{"formula": "Ruddlesden-Popper phase Sr₅Sn₄O₁₃", "case": "fully relaxed, space group Cmc2_1, axes of the ideal Ruddlesden-Popper cell with a ≤ b", "xc": "r²SCAN+rVV10", "remark": "not checked against measurements", "mean bond angle at the anions that join octahedra [degrees]": 159.2, "largest deviation of a cell angle from 90° [degrees]": 0.1}
{"formula": "perovskite CaTiO3 with 2 Na for Ca and 2 Nb for Ti in 8 formula units", "case": "one quasi-random cell, stress-free, space group P1, pseudocubic axes a ≤ b ≤ c", "xc": "LDA", "remark": "not checked against measurements; the perovskite cell's tilts and polarity may come from its cation order", "mean bond angle at the anions that join octahedra [degrees]": 153.0, "largest deviation of a cell angle from 90° [degrees]": 1.2}
{"formula": "perovskite CaTiO3 with 1 La for Ca and 1 Na for Ca in 8 formula units", "case": "lowest arrangement found, stress-free, space group Pm, pseudocubic axes a ≤ b ≤ c", "xc": "PBEsol", "remark": "not checked against measurements; the perovskite cell's tilts and polarity may come from its cation order", "mean bond angle at the anions that join octahedra [degrees]": 155.2, "largest deviation of a cell angle from 90° [degrees]": 0.7}
{"formula": "perovskite-type CaTiO₃ in which neodymium replaces 4 of the calcium atoms and aluminum replaces 4 of the titanium atoms in 8 formula units", "case": "one SQS supercell relaxed to zero stress, P1 symmetry, pseudocubic a ≤ b ≤ c", "xc": "LDA", "remark": "not checked against measurements; the perovskite cell's tilts and polarity may come from its cation order", "mean bond angle at the anions that join octahedra [degrees]": 158.3, "largest deviation of a cell angle from 90° [degrees]": 0.1}
{"formula": "perovskite CaTiO3 with 3 Nd for Ca and 3 Al for Ti in 8 formula units", "case": "one quasi-random cell, stress-free, space group P1, pseudocubic axes a ≤ b ≤ c", "xc": "LDA", "remark": "not checked against measurements; the perovskite cell's tilts and polarity may come from its cation order", "mean bond angle at the anions that join octahedra [degrees]": 157.0, "largest deviation of a cell angle from 90° [degrees]": 0.4}